Computed values

| Formula | System | Method | Remark | Result |
|---|---|---|---|---|
| the reactant complex of the gas-phase protolysis TaF5 + CH3CH2OH → Ta(CH3CH2O)F4 + HF | singlet | ωB97M-V//ωB97X-D3(BJ) | not checked against measurements | H_rel (298 K, separated reactants as zero) -113.0 kJ mol⁻¹ |
| amorphous In-Ga oxide (In:Ga = 1:1) | O atom (bonded to 2 In and 2 Ga; 3.55 Å from the defect) at interstitial H (charge +1; as a hydroxyl; nearest metals In at 2.7 Å, In at 2.7 Å, In at 2.8 Å, Ga at 3.0 Å and Ga at 3.4 Å) | DFT-r2SCAN | not checked against measurements; a learned potential made the glass; without the cell's charged background, about 0.2 eV higher per unit of positive charge; with the core hole its sign may differ | initial-state contribution to the O 1s binding energy shift from the average over O atoms in the defect-free film 0.32 eV; defect-induced initial-state shift in the O 1s binding energy of the same atom 0.13 eV |